Computed values

Within r²SCAN, an orthorhombic Rb$_2$KOCl(100) slab (Cmcm) (8.2 Å film) is found to have an ionisation energy of 1.70 eV.